| Formula | Symmetry | Case | Functional | Remark | Result |
|---|---|---|---|---|---|
| Zr₂PtNi₃Si₄ | P-4m2, tetragonal | neutral vacancy on the zirconium sublattice, 40-atom cell, from the pure elements | DFT-PBEsol | - | formation energy E_f 4.0 eV |
| VMoF6 | R-3 | neutral Mo-on-V antisite, 32-atom cell, from the pure elements | DFT (LDA) | doubtful: it includes the strain energy of another functional's geometry | formation energy E_f 2.6 eV |
| MnBiS₂Br | C2/m, monoclinic | - | r²SCAN+rVV10 | not the ground state | maximum site-projected spin moment 4.521 μ_B |
| vysotskite (palladium sulfide) | - | magnesium replacing palladium (site 2 of 3), 1 in 16 | DFT-HSE06 | - | energy of substitution -1.3 eV |